Compound & Symmetry & System & Theory & Total spin magnetic moment of the cell [Bohr magnetons] & Largest atomic spin magnetic moment [Bohr magnetons] \\
\hline
Mg3HgSe4 & P-43m & Sb_Se center, substitution level 1/16 & DD-RSH-CAM & 1 & 0.309 \\